Crystal	Space group	Functional	Result
NaCuCoO4	P2/m	r²SCAN+U	magnetic moment per atom 0.14 μB per atom
MnPt2Zn	Pmmm	r2SCAN meta-GGA	maximum spin moment within an atomic sphere 4.01 Bohr magnetons
AgCl4Cs2Cu	Fddd	r²SCAN+rVV10	shortest Cu–Cl distance 2.38 Å; shortest Ag–Cl distance 2.55 Å; shortest Cs–Cl distance 3.36 Å
Co6FeSi3	P21/m	r2SCAN meta-GGA	Fe 3d orbital occupancy per atom 6.6; centroid of the occupied Fe 3d PDOS (E_F = 0) -3.76 eV; Co 3d orbital occupancy per atom 7.9; centroid of the occupied Co 3d PDOS (E_F = 0) -2.62 eV; Si 3p orbital occupancy per atom 3.0; centroid of the occupied Si 3p PDOS (E_F = 0) -5.44 eV